DFT results

compound, space group, case, theory, remark, result
Sc4RuZnGa2, R-3m, -, GGA-PBE, -, density of states within about 0.2 eV of the Fermi energy 0.476 states/eV per atom
PdCrO2, R-3m, -, r²SCAN, not the ground state; doubtful, density of states within about 0.2 eV of the Fermi energy 0.137 states/eV per atom; spin polarisation of the electronic states near the Fermi level -14.07 %
IrCoGe, P63/mmc, at a pressure of 12 GPa, r²SCAN, -, density of states within about 0.2 eV of the Fermi energy 0.598 states/eV per atom
Pt4Ni2Ge3, Amm2, -, GGA-PBE, doubtful, density of states within about 0.2 eV of the Fermi energy 0.274 states/eV per atom
NiAuGe2, Pmn21, -, RPBE, -, density of states within about 0.2 eV of the Fermi energy 0.484 states/eV per atom
Hf2SeTe3, P3m1, at a pressure of 6 GPa, rVV10, -, density of states within about 0.2 eV of the Fermi energy 0.407 states/eV per atom
rock-salt VN, Fm-3m, -, r²SCAN, -, density of states within about 0.2 eV of the Fermi energy 0.788 states/eV per atom
NbWS2Se2, P-6m2, "+3% (0001) biaxial strain, out-of-plane dimension fixed", r²SCAN, -, density of states within about 0.2 eV of the Fermi energy 0.434 states/eV per atom
In2Te3, -, "sheet, +2.25% biaxial strain in its plane", GGA-PBE, doubtful, density of states within about 0.2 eV of the Fermi energy 0.417 states/eV per atom
Nb2TiO6, P-3m1, -, DFT-LDA, -, density of states within about 0.2 eV of the Fermi energy 0.724 states/eV per atom; spin polarisation of the electronic states near the Fermi level 65.44 %; maximum local spin moment 0.524 μB
Ru4Ir, P-3m1, -1.5% uniaxial strain along [0001], DFT-LDA, -, density of states within about 0.2 eV of the Fermi energy 0.814 states/eV per atom
TiMoRu3Co3, P4mm, at a pressure of 6 GPa, WC, -, density of states within about 0.2 eV of the Fermi energy 1.134 states/eV per atom
Sc2V2CoCu, P4/mmm, -, GGA-PBE, -, density of states within about 0.2 eV of the Fermi energy 0.749 states/eV per atom; spin polarisation of the electronic states near the Fermi level 5.25 %; maximum local spin moment 0.747 μB
TiTaSiGe, Pmm2, "+1.6% (010) biaxial strain, out-of-plane dimension fixed", GGA-PBE, -, density of states within about 0.2 eV of the Fermi energy 0.516 states/eV per atom
LaAg2, Imma, -, r²SCAN, -, density of states within about 0.2 eV of the Fermi energy 0.780 states/eV per atom
NaAuH2O2, Pm, at a pressure of 4 GPa, GGA-PBE, -, density of states within about 0.2 eV of the Fermi energy 0.116 states/eV per atom